DFT results

We ran r²SCAN on an N vacancy with added H near the interface of Si₃N₄ on the polar faces of GaN (1.2 Å into amorphous Si₃N₄ from interface 1 (Ga face, (0001), of GaN)) (remark: one site in one model; a metastable level in HSE06; the passivant doesn't stay bonded at the defect; the same calculation in HSE06 missed its lab check) and found that its trap energy ET − EV for the +2/+1 transition, with respect to the GaN valence band is 1.68 eV.